KPt2Sn [P63/mmc] / r2SCAN / V/N 27.0 A^3/atom
CrSi2-type WAl2 / r2SCAN / V/N 15.2 A^3/atom
NaBaAgSiO4 [I-4] / r2SCAN / V/N 14.4 A^3/atom
bismuth scandium oxide (BiScO4) [P4/m] / r2SCAN / V/N 16.2 A^3/atom
cadmium zinc oxide (Cd3ZnO4) [P-43m] / HSE06 / V/N 15.1 A^3/atom
hafnium nickel antimonide (Hf2NiSb2) [I-42d] / r2SCAN+rVV10 / V/N 20.8 A^3/atom
scandium iodide (ScI2) [P-3m1] / r2SCAN+D4 / V/N 34.6 A^3/atom
LaNi2GeSb [P4/nmm] / r2SCAN / V/N 18.6 A^3/atom
nickel niobium vanadium oxide (Ni7Nb16VO48) [C2] / r2SCAN+U / V/N 11.2 A^3/atom
calcium iridium germanide (CaIrGe3) [I4mm] / r2SCAN / V/N 19.5 A^3/atom
Ba2(SO4)2·H2O [P3121] / r2SCAN / V/N 15.0 A^3/atom
TcZn3In8Sn4P16 [P-4m2] / r2SCAN / V/N 24.2 A^3/atom
Sr4Sb2S [I-42d] / r2SCAN+rVV10 / V/N 32.8 A^3/atom
intermetallic ThCu4Ag [F-43m] / r2SCAN / V/N 15.7 A^3/atom
intermetallic ScMo3 [Fm-3m] / r2SCAN / V/N 16.4 A^3/atom
Na6Si2H5S4F [C2] / HSE06 / V/N 17.3 A^3/atom